First-principles data

formula, method, remark, result
amorphous Pb-Bi-Si-La-O (cation ratio Pb:Bi:Si:La = 35:29:19:17), DFT (r2SCAN), a learned potential made the glass, total dielectric constant (electronic + ionic) 20.1
amorphous SiC0.053 (ρ = 2.326 g/cm³), r²SCAN with HSE06's shift, a learned potential made the glass; this method failed a lab check: refractive index, refractive index n at λ = 633 nm 4.326
amorphous Ta-Ti-Pb-O (cation ratio Ta:Ti:Pb = 46:31:23), r²SCAN+rVV10, a learned potential made the glass, density ρ 6.825 g cm⁻³; modulus of elasticity 69.2 GPa; average cation coordination 5.67; mean bond length ⟨d⟩ 2.097 Å; ΔE_form -2.86 eV/atom
amorphous Al34Hf5Si2.5O43.9N14.6, r²SCAN+rVV10, a learned potential made the glass, density ρ 4.160 g cm⁻³; modulus of elasticity 172 GPa; average cation coordination 4.52; mean bond length ⟨d⟩ 1.867 Å; ΔE_form -2.74 eV/atom